- Au3Si [Pmmn]: r²SCAN mean atoms-in-molecules (AIM) charge on Au -0.30 e, mean atoms-in-molecules (AIM) charge on Si 0.89 e
- YScSe<sub>3</sub> [C2/m, no. 12]: r²SCAN+rVV10 mean atoms-in-molecules (AIM) charge on Y 1.94 e, mean atoms-in-molecules (AIM) charge on Sc 1.81 e, mean atoms-in-molecules (AIM) charge on Se -1.25 e
- BaPbCu<sub>2</sub>F<sub>8</sub> [I422, no. 97]: r²SCAN+U mean atoms-in-molecules (AIM) charge on Ba 1.74 e, mean atoms-in-molecules (AIM) charge on Pb 1.65 e, mean atoms-in-molecules (AIM) charge on Cu 1.39 e, mean atoms-in-molecules (AIM) charge on F -0.77 e
- ordered CdSnSb<sub>1.5</sub>P<sub>0.5</sub> [C2, no. 5]: r²SCAN+rVV10 mean atoms-in-molecules (AIM) charge on Cd 0.42 e, mean atoms-in-molecules (AIM) charge on Sn 0.54 e, mean atoms-in-molecules (AIM) charge on Sb -0.37 e, mean atoms-in-molecules (AIM) charge on P -0.81 e
- CrPd<sub>4</sub>Ag [Pmmm, no. 47]: r²SCAN mean atoms-in-molecules (AIM) charge on Cr 0.93 e, mean atoms-in-molecules (AIM) charge on Pd -0.26 e, mean atoms-in-molecules (AIM) charge on Ag 0.13 e
- Cr<sub>3</sub>C [Cmcm, no. 63]: r²SCAN mean atoms-in-molecules (AIM) charge on Cr 0.53 e, mean atoms-in-molecules (AIM) charge on C -1.59 e
- CoSnGe [F-43m, no. 216]: r²SCAN mean atoms-in-molecules (AIM) charge on Co -0.43 e, mean atoms-in-molecules (AIM) charge on Sn 0.51 e, mean atoms-in-molecules (AIM) charge on Ge -0.08 e
- HfPdAl [Pnma, no. 62]: r²SCAN mean atoms-in-molecules (AIM) charge on Hf 1.61 e, mean atoms-in-molecules (AIM) charge on Pd -3.00 e, mean atoms-in-molecules (AIM) charge on Al 1.39 e
- MgAg<sub>5</sub>Zn<sub>2</sub>Ga [Cmc2<sub>1</sub>, no. 36]: r²SCAN mean atoms-in-molecules (AIM) charge on Mg 1.53 e, mean atoms-in-molecules (AIM) charge on Ag -0.32 e, mean atoms-in-molecules (AIM) charge on Zn 0.07 e, mean atoms-in-molecules (AIM) charge on Ga -0.09 e
- KAgPuTeSe<sub>2</sub> [P2<sub>1</sub>/m, no. 11]: r²SCAN+rVV10 mean atoms-in-molecules (AIM) charge on K 0.81 e, mean atoms-in-molecules (AIM) charge on Ag 0.09 e, mean atoms-in-molecules (AIM) charge on Pu 1.77 e, mean atoms-in-molecules (AIM) charge on Te -0.55 e, mean atoms-in-molecules (AIM) charge on Se -1.06 e
- Rb3Sc3ZrSe8 [R-3m]: r²SCAN+rVV10 mean atoms-in-molecules (AIM) charge on Rb 0.80 e, mean atoms-in-molecules (AIM) charge on Sc 1.82 e, mean atoms-in-molecules (AIM) charge on Zr 2.09 e, mean atoms-in-molecules (AIM) charge on Se -1.24 e
- Sc3Ni8Sn [P3m1]: r²SCAN mean atoms-in-molecules (AIM) charge on Sc 1.53 e, mean atoms-in-molecules (AIM) charge on Ni -0.58 e, mean atoms-in-molecules (AIM) charge on Sn 0.05 e